Relaxed structures from a DFT study of atomic H adsorbed on Ru(0001) precovered with 23.6 B per nm²

They can include metastable forms and reference structures, such as a clean host or a free molecule. Learned potentials proposed many of the starting structures, and made any amorphous part.

A slab (B24HRu64), relaxed in rev-vdW-DF2 with the first 32 atoms held:
89
Lattice="10.8425 0 0 -5.4212 9.3898 0 0 0 22.5" pbc="T T F"
Ru 0 1.565 6
Ru 2.711 1.565 6
Ru 5.421 1.565 6
Ru 8.132 1.565 6
Ru -1.355 3.912 6
Ru 1.355 3.912 6
Ru 4.066 3.912 6
Ru 6.777 3.912 6
Ru -2.711 6.26 6
Ru 0 6.26 6
Ru 2.711 6.26 6
Ru 5.421 6.26 6
Ru -4.066 8.607 6
Ru -1.355 8.607 6
Ru 1.355 8.607 6
Ru 4.066 8.607 6
Ru 1.355 0.783 8.138
Ru 4.066 0.783 8.138
Ru 6.777 0.783 8.138
Ru 9.487 0.783 8.138
Ru 0 3.13 8.138
Ru 2.711 3.13 8.138
Ru 5.421 3.13 8.138
Ru 8.132 3.13 8.138
Ru -1.355 5.477 8.138
Ru 1.355 5.477 8.138
Ru 4.066 5.477 8.138
Ru 6.777 5.477 8.138
Ru -2.711 7.825 8.138
Ru 0 7.825 8.138
Ru 2.711 7.825 8.138
Ru 5.421 7.825 8.138
Ru 0.031 1.571 10.25
Ru 2.686 1.568 10.25
Ru 5.393 1.602 10.242
Ru 8.114 1.58 10.203
Ru -1.359 3.878 10.247
Ru 6.811 3.895 10.239
Ru -0.003 6.286 10.237
Ru 2.699 6.286 10.205
Ru 5.444 6.266 10.229
Ru 1.393 3.915 10.28
Ru 4.05 3.905 10.276
Ru -2.712 6.257 10.25
Ru -4.045 8.616 10.306
Ru -1.356 8.59 10.28
Ru 1.386 8.579 10.282
Ru 4.051 8.585 10.275
Ru 9.533 0.74 12.317
Ru 6.737 0.755 12.29
Ru 1.351 5.497 12.341
Ru 4.116 5.486 12.324
Ru 4.068 0.805 12.363
Ru 0.053 3.136 12.36
Ru 5.385 3.119 12.421
Ru -1.344 5.497 12.35
Ru 6.751 5.482 12.435
Ru 5.481 7.761 12.421
Ru 1.27 0.778 12.549
Ru -2.722 7.79 12.542
Ru 0.017 7.851 12.499
Ru 8.132 3.041 12.572
Ru 2.695 3.248 12.664
Ru 2.728 7.888 12.684
B 8.114 1.349 13.723
B 2.755 6.105 13.788
B 2.684 1.612 13.939
B -1.191 3.816 13.872
B 6.571 3.951 13.951
B 5.04 9.181 14.024
B 4.122 2.495 14.148
B -1.231 6.911 14.073
B -1.303 8.579 14.109
B 5.577 0.103 14.184
B 8.12 4.474 14.18
B 5.296 5.341 14.228
B -4.281 8.42 14.242
B 0.268 4.517 14.28
B 3.646 4.543 14.256
B 1.892 4.712 14.309
B -2.842 6.212 14.264
B 1.781 9.328 14.257
B 3.452 9.33 14.328
B -2.892 9.35 14.297
B 6.322 6.674 14.353
B -1.337 5.339 14.642
B 4.016 0.796 14.652
B 5.118 3.707 14.91
H 5.411 3.363 16.029

A slab (B24HRu64), relaxed in rev-vdW-DF2 with the first 32 atoms held:
89
Lattice="10.8425 0 0 -5.4212 9.3898 0 0 0 22.5" pbc="T T F"
Ru 0 1.565 6
Ru 2.711 1.565 6
Ru 5.421 1.565 6
Ru 8.132 1.565 6
Ru -1.355 3.912 6
Ru 1.355 3.912 6
Ru 4.066 3.912 6
Ru 6.777 3.912 6
Ru -2.711 6.26 6
Ru 0 6.26 6
Ru 2.711 6.26 6
Ru 5.421 6.26 6
Ru -4.066 8.607 6
Ru -1.355 8.607 6
Ru 1.355 8.607 6
Ru 4.066 8.607 6
Ru 1.355 0.783 8.138
Ru 4.066 0.783 8.138
Ru 6.777 0.783 8.138
Ru 9.487 0.783 8.138
Ru 0 3.13 8.138
Ru 2.711 3.13 8.138
Ru 5.421 3.13 8.138
Ru 8.132 3.13 8.138
Ru -1.355 5.477 8.138
Ru 1.355 5.477 8.138
Ru 4.066 5.477 8.138
Ru 6.777 5.477 8.138
Ru -2.711 7.825 8.138
Ru 0 7.825 8.138
Ru 2.711 7.825 8.138
Ru 5.421 7.825 8.138
Ru 5.39 1.598 10.225
Ru 8.12 1.584 10.204
Ru -1.355 3.881 10.243
Ru 6.814 3.901 10.242
Ru -0.005 6.284 10.24
Ru 2.698 6.288 10.205
Ru 5.454 6.274 10.235
Ru 0.03 1.573 10.251
Ru 2.689 1.573 10.254
Ru 1.395 3.91 10.283
Ru 4.051 3.906 10.267
Ru -2.717 6.254 10.25
Ru -4.044 8.617 10.304
Ru -1.358 8.587 10.28
Ru 1.385 8.581 10.276
Ru 4.052 8.588 10.282
Ru 9.533 0.744 12.322
Ru 6.725 0.761 12.279
Ru 1.35 5.498 12.335
Ru 4.089 5.509 12.318
Ru 4.074 0.798 12.366
Ru 0.058 3.134 12.362
Ru 5.387 3.125 12.374
Ru -1.356 5.485 12.359
Ru 5.486 7.778 12.424
Ru 1.278 0.786 12.544
Ru 6.739 5.469 12.53
Ru -2.708 7.8 12.509
Ru 0.016 7.844 12.49
Ru 8.123 3.039 12.577
Ru 2.71 3.251 12.703
Ru 2.718 7.901 12.68
B 8.097 1.349 13.718
B 2.722 6.139 13.785
B -1.193 3.795 13.866
B 2.697 1.599 13.95
B 6.58 3.885 14.033
B 5.017 9.204 14.044
B 5.293 5.313 14.143
B -1.211 6.889 14.068
B -1.306 8.547 14.111
B 5.567 0.085 14.172
B 4.172 2.402 14.215
B 8.12 4.445 14.221
B 3.598 4.618 14.244
B 1.767 9.329 14.248
B 0.252 4.526 14.284
B 1.872 4.712 14.3
B -2.8 6.183 14.282
B 6.451 6.763 14.285
B -4.321 8.498 14.257
B -2.887 9.339 14.291
B 3.429 9.333 14.329
B 5.066 3.688 14.648
B 4.013 0.744 14.673
B -1.323 5.314 14.655
H 5.549 6.194 15.129

A slab (B24HRu64), relaxed in rev-vdW-DF2 with the first 32 atoms held:
89
Lattice="10.8425 0 0 -5.4212 9.3898 0 0 0 22.5" pbc="T T F"
Ru 0 1.565 6
Ru 2.711 1.565 6
Ru 5.421 1.565 6
Ru 8.132 1.565 6
Ru -1.355 3.912 6
Ru 1.355 3.912 6
Ru 4.066 3.912 6
Ru 6.777 3.912 6
Ru -2.711 6.26 6
Ru 0 6.26 6
Ru 2.711 6.26 6
Ru 5.421 6.26 6
Ru -4.066 8.607 6
Ru -1.355 8.607 6
Ru 1.355 8.607 6
Ru 4.066 8.607 6
Ru 1.355 0.783 8.138
Ru 4.066 0.783 8.138
Ru 6.777 0.783 8.138
Ru 9.487 0.783 8.138
Ru 0 3.13 8.138
Ru 2.711 3.13 8.138
Ru 5.421 3.13 8.138
Ru 8.132 3.13 8.138
Ru -1.355 5.477 8.138
Ru 1.355 5.477 8.138
Ru 4.066 5.477 8.138
Ru 6.777 5.477 8.138
Ru -2.711 7.825 8.138
Ru 0 7.825 8.138
Ru 2.711 7.825 8.138
Ru 5.421 7.825 8.138
Ru 2.691 1.574 10.239
Ru 5.381 1.592 10.205
Ru 8.16 1.573 10.24
Ru -1.357 3.88 10.245
Ru 6.807 3.903 10.246
Ru -2.728 6.246 10.245
Ru 0.001 6.291 10.24
Ru 2.702 6.289 10.223
Ru 5.455 6.274 10.245
Ru -1.347 8.596 10.231
Ru 0.005 1.568 10.26
Ru 1.384 3.906 10.297
Ru 4.042 3.912 10.257
Ru -4.041 8.602 10.289
Ru 1.395 8.584 10.265
Ru 4.053 8.612 10.303
Ru 4.085 0.78 12.327
Ru 6.721 0.78 12.267
Ru 5.374 3.111 12.335
Ru -1.357 5.514 12.34
Ru 1.328 5.479 12.346
Ru 4.068 5.481 12.319
Ru 9.561 0.748 12.44
Ru 1.374 0.809 12.396
Ru 0.016 3.137 12.393
Ru -0.006 7.86 12.414
Ru 6.713 5.476 12.513
Ru 5.502 7.794 12.478
Ru 8.09 3.06 12.592
Ru -2.724 7.839 12.551
Ru 2.704 3.211 12.736
Ru 2.687 7.888 12.733
B 8.077 1.376 13.748
B 2.689 6.102 13.796
B -1.28 3.886 13.885
B 2.684 1.497 13.981
B 6.5 3.882 14.008
B -1.24 6.951 14.035
B 4.465 8.562 13.975
B -1.329 8.618 14.075
B 5.345 0.397 14.181
B 4.299 2.057 14.235
B 8.007 4.561 14.172
B -2.974 6.347 14.152
B 6.964 0.046 14.257
B 0.175 4.561 14.296
B 3.507 4.612 14.273
B 1.802 4.672 14.308
B -3.072 9.274 14.327
B 5.168 5.171 14.36
B 6.008 6.555 14.351
B -4.055 7.987 14.356
B 3.178 9.329 14.47
B 4.932 3.54 14.565
B -1.445 5.419 14.639
B 3.809 0.618 15.17
H 3.79 0.618 16.368
